First-principles data

## V$_3$S$_2$Se$_3$Te (space group No. 8)
optPBE-vdW results
density of states within about 0.4 eV of the Fermi energy: 0.509 states/eV per atom
spin polarization P close to the Fermi level: -29.84 %
largest local spin magnetic moment μ$_{spin}$: 0.827 μ_B

## Cd$_3$HgSn$_4$S$_4$ (space group No. 8), uniaxially strained by +2% along [001], zero transverse strain
HSE results
density of states within about 0.4 eV of the Fermi energy: 0.153 states/eV per atom
elastic strain energy: 1.123 meV/atom
uniaxial stress σ (positive in tension): 0.657 GPa

## In$_2$BiSb$_3$Te$_2$ (space group No. 1)
r2SCAN-L results
density of states within about 0.4 eV of the Fermi energy: 0.312 states/eV per atom

## HfTaGa (space group No. 129)
GGA-PBEsol results
remark: doubtful
density of states within about 0.4 eV of the Fermi energy: 0.701 states/eV per atom

## MnNi$_2$SnN (space group No. 123)
r²SCAN results
density of states within about 0.4 eV of the Fermi energy: 0.447 states/eV per atom
spin polarization P close to the Fermi level: 9.31 %
Γ-point frequency of the computational cell's topmost phonon branch: 593.0 cm^-1
largest local spin magnetic moment μ$_{spin}$: 2.934 μ_B

## HfZr$_5$Al$_3$N$_3$ (space group No. 8)
r²SCAN results
density of states within about 0.4 eV of the Fermi energy: 0.376 states/eV per atom

## Ta$_2$VC$_3$ (space group No. 129), constrained to the Ta$_2$NbC$_3$ lattice
HSE results
density of states within about 0.4 eV of the Fermi energy: 0.328 states/eV per atom

## Y2MnFe3Al4C2 (space group Fmmm)
PBEsol+SOC results
density of states within about 0.4 eV of the Fermi energy: 0.637 states/eV per atom

## Co$_6$ZnGaSn$_4$ (space group No. 191)
BLYP+SOC results
density of states within about 0.4 eV of the Fermi energy: 0.985 states/eV per atom
largest local spin magnetic moment μ$_{spin}$: 0.679 μ_B
maximum absolute site-resolved orbital moment m$_{orb}$: 0.067 μ_B

## Pt$_6$SnPb$_5$ (space group No. 155)
r2SCAN+SOC results
density of states within about 0.4 eV of the Fermi energy: 0.432 states/eV per atom

## CuGe$_2$As$_3$ (space group No. 8)
GGA-PBEsol results
density of states within about 0.4 eV of the Fermi energy: 0.143 states/eV per atom

## MgLa$_2$GaN (space group No. 123)
HSE results
density of states within about 0.4 eV of the Fermi energy: 0.281 states/eV per atom
Γ-point frequency of the computational cell's topmost phonon branch: 451.3 cm^-1

## LuCoSi (space group No. 129)
rMS-RPBEl results
density of states within about 0.4 eV of the Fermi energy: 0.606 states/eV per atom

## HfTaNbC$_2$ (space group No. 5)
DFT-LDA results
density of states within about 0.4 eV of the Fermi energy: 0.325 states/eV per atom

## V$_3$Zn$_6$Al$_2$Ga (space group No. 12), under 6 GPa
r²SCAN results
density of states within about 0.4 eV of the Fermi energy: 0.316 states/eV per atom

## MgTaPt$_2$ (space group No. 123)
r2SCAN+SOC results
density of states within about 0.4 eV of the Fermi energy: 0.394 states/eV per atom

## Nb$_9$Fe$_2$Ru (space group No. 12), ε$_{biax}$ = +1% in the (001) plane
HSE results
density of states within about 0.4 eV of the Fermi energy: 0.478 states/eV per atom
elastic strain energy: 3.459 meV/atom
mean biaxial stress (tension positive): 3.312 GPa

## Ca10CuAg (space group I4/mmm)
DFT-LDA results
density of states within about 0.4 eV of the Fermi energy: 1.045 states/eV per atom

## AgCuSb (space group No. 216)
PBEsol+D3(BJ) results
density of states within about 0.4 eV of the Fermi energy: 0.372 states/eV per atom

## ZrPdPt$_7$ (space group No. 42)
r2SCAN+SOC results
density of states within about 0.4 eV of the Fermi energy: 0.807 states/eV per atom
ΔE$_{mix}$ vs. I4/mmm ZrPt$_8$ and I4/mmm ZrPd$_8$: -12.17 meV/atom

## WVC2 (space group P-6)
r²SCAN results
density of states within about 0.4 eV of the Fermi energy: 0.355 states/eV per atom

## NbRu$_3$ (space group No. 166)
DFT-LDA results
density of states within about 0.4 eV of the Fermi energy: 1.073 states/eV per atom

## Nb$_3$CrC$_4$ (space group No. 221)
r²SCAN results
density of states within about 0.4 eV of the Fermi energy: 0.308 states/eV per atom
spin polarization P close to the Fermi level: -1.87 %
Γ-point frequency of the computational cell's topmost phonon branch: 610.2 cm^-1
largest local spin magnetic moment μ$_{spin}$: 2.350 μ_B

## Ca$_6$AlPbO$_2$ (space group No. 225)
HSE results
density of states within about 0.4 eV of the Fermi energy: 0.437 states/eV per atom
Γ-point frequency of the computational cell's topmost phonon branch: 328.0 cm^-1
ΔE$_{mix}$ vs. Pm$\bar{3}$m Ca$_3$AlO and Pm$\bar{3}$m Ca$_3$PbO: 16.62 meV/atom